Calculated properties

- amorphous HfO$_2$ with 6.7×10¹⁴ OH/cm², reaction HfCl4 → HfCl3* + Cl* at a full inhibitor layer of butanethiol (bound by BuSH + OH* → C4H9S* + H2O; 3.3 per nm²), less one molecule per cell,, 1.19 nm² supercell, gas pressure 10 Pa: transition-state theory on rev-vdW-DF2//r2SCAN+rVV10 (remark: not checked against measurements; one patch of a glass that a learned potential made; the product can fall back, so it assumes a further step that takes 1 s; with estimated vibrations) log10(net TOF / s⁻¹) at 150 °C, without competing reactions -8.7, log10(net TOF / s⁻¹) at 250 °C, without competing reactions -7.1, log10(net TOF / s⁻¹) at 350 °C, without competing reactions -6.9
- amorphous SiO$_2$ with 4.1×10¹⁴ OH/cm², reaction PhPO3H2 → C6H6O3P* + H* (by O-H scission, opening one of the surface's Si-O bonds; PhPO3H2 = phenylphosphonic acid), 1.45 nm² supercell, gas pressure 10 Pa: transition-state theory on optB88-vdW//r2SCAN+rVV10 (remark: r2SCAN+rVV10 missed its lab check on sticking probabilities; one patch of a glass that a learned potential made; the product can fall back, so it assumes a further step that takes 1 s; the slab has a lower form; with estimated vibrations) log10(net TOF / s⁻¹) at 150 °C, without competing reactions -6.2, log10(net TOF / s⁻¹) at 250 °C, without competing reactions -5.2, log10(net TOF / s⁻¹) at 350 °C, without competing reactions -5.5, log10(net TOF / s⁻¹) at 450 °C, without competing reactions -7.0
- amorphous Si3N4 with 4.3 NH2 and 4.3 NH per nm², reaction Ru(dmbd)(CO)3 → Ru(dmbd)(CO)2* + CO (Ru(dmbd)(CO)3 = tricarbonyl(2,3-dimethylbutadiene)ruthenium), 1.16 nm² cell, gas at 10 Pa: transition-state theory on HSE06-D3(BJ)//r2SCAN+rVV10 (remark: r2SCAN+rVV10 missed its lab check on sticking probabilities; its edge-sharing tetrahedra may be unusually reactive; one patch of a glass that a learned potential made; the slab has a lower form) log10(net TOF / s⁻¹) at 150 °C, without competing reactions -13.4, log10(net TOF / s⁻¹) at 250 °C, without competing reactions -10.9, log10(net TOF / s⁻¹) at 350 °C, without competing reactions -9.2, log10(net TOF / s⁻¹) at 450 °C, without competing reactions -7.9
- clean (110) surface of tungsten, reaction Mo(NtBu)2(NMe2)2 → Mo(NtBu)2(NMe2)* + NMe2* (Mo(NtBu)2(NMe2)2 = bis(tert-butylimido)bis(dimethylamido)molybdenum) at a full inhibitor layer of acetic acid (bound by AcOH → C2H3O2* + ½ H2; 7.4 per nm²), less one molecule per cell,, 1.48 nm² supercell, gas pressure 10 Pa: transition-state theory on optB88-vdW//r2SCAN+rVV10 (remark: not checked against measurements; from a constrained structure, not a true saddle; the final products' energy is unknown; the inhibitors move aside, over an unknown barrier; with estimated vibrations) log10(net TOF / s⁻¹) at 150 °C, without competing reactions -53.5, log10(net TOF / s⁻¹) at 250 °C, without competing reactions -44.5, log10(net TOF / s⁻¹) at 350 °C, without competing reactions -38.4
- bare NiSi(010), in the setting Pnma, whose b is the shortest axis, reaction HfCl4 → HfCl3* + Cl* at a full inhibitor layer of butanethiol (bound by BuSH → C4H9S* + H*; 4.4 per nm²), less one molecule per cell,, 1.13 nm² cell, gas at 10 Pa: transition-state theory on rev-vdW-DF2//r2SCAN+rVV10 (remark: not checked against measurements; a higher saddle may lie on the way; other bonds change too; the product can fall back, so it assumes a further step that takes 1 s; the reference layer relaxed to a lower form; the slab has a lower form; with estimated vibrations) log10(net TOF / s⁻¹) at 150 °C, without competing reactions -6.9, log10(net TOF / s⁻¹) at 250 °C, without competing reactions -8.0, log10(net TOF / s⁻¹) at 350 °C, without competing reactions -8.8
- amorphous Al2O3 with 7.2 OH per nm², reaction [C6H6N]* + Ru(EtCp)2 → EtCp* + [C6H6N]Ru(EtCp) (Ru(EtCp)2 = bis(ethylcyclopentadienyl)ruthenium) at a full inhibitor layer of aniline (bound by aniline + OH* → C6H6N* + H2O; 4.5 per nm²), 1.11 nm² cell, gas at 10 Pa: transition-state theory on HSE06-D3(BJ)//r2SCAN+rVV10 (remark: not checked against measurements; a surface atom is drawn up, over an unknown barrier; an inhibitor lifts off the surface, over an unknown barrier; from a constrained structure, not a true saddle; one patch of a glass that a learned potential made; the final products' energy is unknown; the slab has a lower form; with estimated vibrations) log10(net TOF / s⁻¹) at 150 °C, without competing reactions -68.6, log10(net TOF / s⁻¹) at 250 °C, without competing reactions -56.0, log10(net TOF / s⁻¹) at 350 °C, without competing reactions -47.4
- clean (100) surface of copper, reaction aniline → NHPh* + H* (by N-H scission), 1.01 nm² supercell, gas pressure 10 Pa: transition-state theory on r2SCAN+rVV10 (remark: this method missed its lab check on sticking probabilities; assumes that the H is carried off) log10(net TOF / s⁻¹) at 150 °C, without competing reactions 1.0, log10(net TOF / s⁻¹) at 250 °C, without competing reactions 2.9, log10(net TOF / s⁻¹) at 350 °C, without competing reactions 2.6, log10(net TOF / s⁻¹) at 450 °C, without competing reactions 2.2
- clean (0001) surface of ruthenium, reaction [C6H15O3Si]* + HfCp(NMe2)3 → NMe2* + [C6H15O3Si]Hf(C5H5)(NMe2)2* (HfCp(NMe2)3 = (cyclopentadienyl)tris(dimethylamido)hafnium) at a full inhibitor layer of trimethoxy(propyl)silane (bound by Si(nPr)(OMe)3 → SiC6H15O3* + ½ H2; 1.9 per nm²), 1.57 nm² supercell, gas pressure 10 Pa: transition-state theory on r2SCAN+rVV10 (remark: not checked against measurements; an unconfirmed saddle; the product can fall back, so it assumes a further step that takes 1 s; with estimated vibrations) log10(net TOF / s⁻¹) at 150 °C, without competing reactions -26.0, log10(net TOF / s⁻¹) at 250 °C, without competing reactions -23.6, log10(net TOF / s⁻¹) at 350 °C, without competing reactions -23.1